DFT results

We ran r2SCAN+rVV10 with HSE06 band edges on a Zn-on-Cd antisite in ordered Cd0.5Zn0.5Se (Cm) (under growth conditions most conducive to the defect, on the 2a site at (0, 0, 0)) and found that its defect formation energy at the valence band maximum (q = 0) is 0.02 eV.